First-principles data

HSE06 on r2SCAN geometries predicts that an O atom (bonded to 2 In and 1 Ga; 2.76 Å from the defect) at interstitial H (charge -1; as a hydroxyl; nearest metals Ga at 2.3 Å, Ga at 2.6 Å, In at 2.6 Å, Ga at 2.7 Å and In at 2.7 Å) in amorphous indium gallium oxide with an atomic In:Ga ratio of 1:1 (remark: such values missed their lab check; a learned potential made the glass; metals trap two of the electrons, and in HSE06 such forms are almost never as stable as charge +1; includes a lasting rearrangement of the glass) has a quadrupole coupling C_Q of ¹⁷O of 6.14 MHz.
LAK on r2SCAN geometries gives an O atom (bonded to 2 Ga and 1 Zn; 3.09 Å from the defect) at an O vacancy holding one H (charge -1; as H on metal; the missing O was bonded to 2 Ga and 1 Zn; nearest metals Ga at 1.7 Å, Zn at 1.9 Å, Ga at 2.5 Å, Zn at 3.2 Å and Ga at 3.3 Å) in amorphous oxide with a metal composition of In:Ga:Zn = 1:3:6 (remark: such values missed their lab check; a learned potential made the glass; it may ionize in a larger cell; metals trap two of the electrons, and in HSE06 such forms are almost never as stable as charge +1) a quadrupole coupling C_Q of ¹⁷O of -4.26 MHz.
HSE06 on r2SCAN geometries predicts that an O atom (bonded to 2 Ga and 1 Zn; 3.36 Å from the defect) at interstitial H (charge -1; as a hydroxyl; nearest metals Ga at 2.5 Å, Zn at 2.5 Å, Zn at 2.6 Å, Ga at 2.7 Å and In at 2.9 Å) in amorphous oxide with a metal composition of In:Ga:Zn = 1:3:2 (remark: such values missed their lab check; a learned potential made the glass; metals trap two of the electrons, and in HSE06 such forms are almost never as stable as charge +1; includes a lasting rearrangement of the glass) has a quadrupole coupling C_Q of ¹⁷O of 4.60 MHz.
r2SCAN meta-GGA predicts that an O atom (bonded to 2 In and 2 Zn; 3.05 Å from the defect) (the higher in coupling of 2 such) at an O vacancy holding one H (charge -1; as H on metal; the missing O was bonded to 1 In, 1 Ga and 2 Zn; nearest metals Ga at 1.9 Å, Zn at 2.1 Å, In at 2.4 Å, Zn at 2.6 Å and In at 3.3 Å) in amorphous In-Ga-Zn oxide (In:Ga:Zn = 1:1:4) (remark: such values missed their lab check; a learned potential made the glass; it may ionize in a larger cell; metals trap two of the electrons, and in HSE06 such forms are almost never as stable as charge +1) has a quadrupole coupling C_Q of ¹⁷O of 2.38 MHz and a field-gradient asymmetry η of 0.85.
HSE06 on r2SCAN geometries gives an O atom (bonded to 3 Ga; 3.06 Å from the defect) at interstitial H (charge -1; as H on metal; nearest metals Ga at 1.6 Å, Ga at 1.9 Å, Ga at 2.9 Å, Ga at 3.0 Å and Ga at 3.4 Å) in amorphous-phase Ga2O3 (remark: such values missed their lab check; a learned potential made the glass; usually not the lowest form at this charge; includes a lasting rearrangement of the glass) a quadrupole coupling C_Q of ¹⁷O of 5.98 MHz.
LAK on r2SCAN geometries gives an O atom (bonded to 2 In and 2 Zn; 3.29 Å from the defect) at an O vacancy (charge 0; the missing O was bonded to 2 In, 1 Ga and 1 Zn; nearest metals Ga at 1.6 Å, In at 1.9 Å, Zn at 2.3 Å, In at 2.7 Å and Ga at 3.0 Å) in amorphous oxide with a metal composition of In:Ga:Zn = 1:1:2 (remark: such values missed their lab check; a learned potential made the glass; includes a lasting rearrangement of the glass) a quadrupole coupling C_Q of ¹⁷O of 1.46 MHz.
r2SCAN meta-GGA gives an O atom (bonded to 3 In; 3.65 Å from the defect) at interstitial H (charge +1; as a hydroxyl; nearest metals In at 2.6 Å, Zn at 2.7 Å, In at 2.8 Å, In at 2.8 Å and Ga at 2.9 Å) in amorphous oxide with a metal composition of In:Ga:Zn = 5:1:6 (remark: such values missed their lab check; a learned potential made the glass) a quadrupole coupling C_Q of ¹⁷O of 5.00 MHz and a field-gradient asymmetry η of 0.37.
LAK on r2SCAN geometries predicts that an O atom (bonded to 3 Ga and 1 Zn at 1.96 to 2.01 Å) in amorphous oxide with a metal composition of In:Ga:Zn = 1:4:1 (defect-free, quenched sample 5) (remark: such values missed their lab check; a learned potential made the glass) has a quadrupole coupling C_Q of ¹⁷O of -2.75 MHz.
r2SCAN with semicore states gives an O atom (bonded to 3 Ga at 1.86 to 1.94 Å) (the higher in coupling of 2 such) in amorphous indium gallium oxide with an atomic In:Ga ratio of 1:5 (defect-free, quenched sample 7) (remark: such values missed their lab check; a learned potential made the glass) a quadrupole coupling C_Q of ¹⁷O of 5.33 MHz.
LAK on r2SCAN geometries gives an O atom (bonded to 1 In, 1 Ga and 2 Zn; 3.72 Å from the defect) at interstitial H (charge -1; as H on metal; nearest metals Ga at 1.8 Å, In at 1.9 Å, Ga at 2.6 Å, In at 2.8 Å and Zn at 3.5 Å) in a-InGaZnO4 obtained at a quenching rate of 3 K ps⁻¹ (remark: such values missed their lab check; a learned potential made the glass; usually not the lowest form at this charge; includes a lasting rearrangement of the glass) a quadrupole coupling C_Q of ¹⁷O of 2.52 MHz.
HSE06 on r2SCAN geometries predicts that an O atom (bonded to 1 In, 1 Ga and 1 Zn; 3.22 Å from the defect) at an O vacancy holding one H (charge -1; as H on metal; the missing O was bonded to 4 In; nearest metals In at 2.1 Å, In at 2.1 Å, In at 2.5 Å, In at 2.6 Å and In at 2.8 Å) in amorphous oxide with a metal composition of In:Ga:Zn = 3:1:1 (remark: such values missed their lab check; a learned potential made the glass; it may ionize in a larger cell; metals trap two of the electrons, and in HSE06 such forms are almost never as stable as charge +1) has a quadrupole coupling C_Q of ¹⁷O of 4.66 MHz.
HSE06 on r2SCAN geometries predicts that an O atom (bonded to 1 Ga and 3 Zn; 2.62 Å from the defect) at interstitial H (charge -1; as a hydroxyl; nearest metals Zn at 2.3 Å, Zn at 2.4 Å, Zn at 2.5 Å, Ga at 2.5 Å and Zn at 2.7 Å) in amorphous gallium zinc oxide with an atomic Ga:Zn ratio of 1:5 (remark: such values missed their lab check; a learned potential made the glass; metals trap two of the electrons, and in HSE06 such forms are almost never as stable as charge +1; includes a lasting rearrangement of the glass) has a quadrupole coupling C_Q of ¹⁷O of -3.27 MHz.
r2SCAN with semicore states gives an O atom (bonded to 3 Ga at 1.85 to 1.94 Å) in amorphous oxide with a metal composition of In:Ga:Zn = 2:3:1 (defect-free, quenched sample 5) (remark: such values missed their lab check; a learned potential made the glass) a quadrupole coupling C_Q of ¹⁷O of 6.57 MHz.
LAK on r2SCAN geometries predicts that an O atom (bonded to 4 In; 3.40 Å from the defect) at interstitial H (charge +1; as a hydroxyl; nearest metals In at 2.3 Å, In at 2.5 Å, In at 2.8 Å, In at 2.8 Å and In at 2.8 Å) in amorphous indium gallium oxide with an atomic In:Ga ratio of 2:1 (remark: such values missed their lab check; a learned potential made the glass) has a quadrupole coupling C_Q of ¹⁷O of -1.21 MHz.
HSE06 on r2SCAN geometries gives an O atom (bonded to 1 In and 3 Zn; 2.92 Å from the defect) at an O vacancy holding two H (charge +2; as one H on metal and a hydroxyl; the missing O was bonded to 2 In and 2 Zn; nearest metals Zn at 1.9 Å, In at 2.4 Å, Zn at 2.7 Å, In at 2.7 Å and Zn at 3.1 Å) in amorphous indium zinc oxide with an atomic In:Zn ratio of 1:2 (remark: such values missed their lab check; a learned potential made the glass; the sign means little, as η is near 1) a quadrupole coupling C_Q of ¹⁷O of -2.38 MHz.
r2SCAN meta-GGA gives an O atom (bonded to 3 Ga; 2.71 Å from the defect) at interstitial H (charge -1; as H on metal; nearest metals Zn at 1.7 Å, Zn at 1.7 Å, Ga at 3.1 Å, Ga at 3.2 Å and Ga at 3.4 Å) in amorphous gallium zinc oxide with an atomic Ga:Zn ratio of 1:1 (remark: such values missed their lab check; a learned potential made the glass; usually not the lowest form at this charge) a quadrupole coupling C_Q of ¹⁷O of 5.16 MHz and a field-gradient asymmetry η of 0.79.
r2SCAN meta-GGA predicts that an O atom (bonded to 3 Ga; 3.88 Å from the defect) at an O vacancy holding one H (charge +1; as H on metal; the missing O was bonded to 3 Ga; nearest metals Ga at 1.7 Å, Ga at 2.7 Å, Ga at 2.8 Å, Ga at 3.1 Å and Ga at 3.4 Å) in amorphous gallium zinc oxide with an atomic Ga:Zn ratio of 5:1 (remark: such values missed their lab check; a learned potential made the glass) has a quadrupole coupling C_Q of ¹⁷O of 2.59 MHz and a field-gradient asymmetry η of 0.57.
LAK on r2SCAN geometries gives an O atom (bonded to 2 Ga and 1 Zn; to 2 Ga and 2 Zn without the defect; 2.57 Å from the defect) at an O vacancy (charge 0; the missing O was bonded to 1 In, 1 Ga and 2 Zn; nearest metals Zn at 1.6 Å, Zn at 1.6 Å, In at 2.0 Å, Ga at 2.3 Å and Zn at 3.3 Å) in amorphous oxide with a metal composition of In:Ga:Zn = 2:1:3 (remark: such values missed their lab check; a learned potential made the glass) a quadrupole coupling C_Q of ¹⁷O of 4.86 MHz.
HSE06 on r2SCAN geometries predicts that an O atom (bonded to 1 In and 2 Ga; 3.25 Å from the defect) at an O vacancy holding two H (charge +2; as one H on metal and a hydroxyl; the missing O was bonded to 2 Ga and 1 Zn; nearest metals Ga at 1.7 Å, Zn at 2.1 Å, Ga at 2.9 Å, Ga at 3.1 Å and Zn at 3.3 Å) in amorphous oxide with a metal composition of In:Ga:Zn = 1:2:1 (remark: such values missed their lab check; a learned potential made the glass; includes a lasting rearrangement of the glass) has a quadrupole coupling C_Q of ¹⁷O of 5.17 MHz.
r2SCAN with semicore states predicts that an O atom (bonded to 3 In and 1 Zn at 2.07 to 2.19 Å) in amorphous oxide with a metal composition of In:Ga:Zn = 4:1:1 (defect-free, quenched sample 5) (remark: such values missed their lab check; a learned potential made the glass; the sign means little, as η is near 1) has a quadrupole coupling C_Q of ¹⁷O of 1.93 MHz.
LAK on r2SCAN geometries gives an O atom (bonded to 4 In at 2.11 to 2.34 Å) in amorphous In2O3 (defect-free, quenched sample 6) (remark: such values missed their lab check; a learned potential made the glass) a quadrupole coupling C_Q of ¹⁷O of 4.07 MHz.
HSE06 on r2SCAN geometries gives an O atom (bonded to 1 Ga and 3 Zn; 3.07 Å from the defect) at an O vacancy (charge +2; the missing O was bonded to 1 In and 3 Zn; nearest metals Zn at 1.9 Å, Zn at 2.4 Å, Zn at 2.4 Å, In at 2.6 Å and Zn at 3.1 Å) in amorphous oxide with a metal composition of In:Ga:Zn = 2:1:2 (remark: such values missed their lab check; a learned potential made the glass; the sign means little, as η is near 1) a quadrupole coupling C_Q of ¹⁷O of 2.92 MHz.
r2SCAN meta-GGA gives an O atom (bonded to 3 In and 1 Ga; 2.85 Å from the defect) at an O vacancy holding one H (charge -1; as H on metal; the missing O was bonded to 3 In and 1 Ga; nearest metals Ga at 1.7 Å, In at 1.9 Å, In at 2.4 Å, In at 2.5 Å and In at 3.6 Å) in amorphous indium gallium oxide with an atomic In:Ga ratio of 3:1 (remark: such values missed their lab check; a learned potential made the glass; it may ionize in a larger cell; metals trap two of the electrons, and in HSE06 such forms are almost never as stable as charge +1; the sign means little, as η is near 1) a quadrupole coupling C_Q of ¹⁷O of -2.56 MHz and a field-gradient asymmetry η of 0.90.
HSE06 on r2SCAN geometries gives an O atom (bonded to 1 In and 3 Zn; 3.38 Å from the defect) at an O vacancy (charge 0; the missing O was bonded to 2 In and 1 Zn; nearest metals In at 2.0 Å, In at 2.1 Å, Zn at 2.6 Å, Zn at 2.8 Å and Zn at 3.4 Å) in amorphous indium zinc oxide with an atomic In:Zn ratio of 1:3 (remark: such values missed their lab check; a learned potential made the glass; it may ionize in a larger cell) a quadrupole coupling C_Q of ¹⁷O of 3.22 MHz.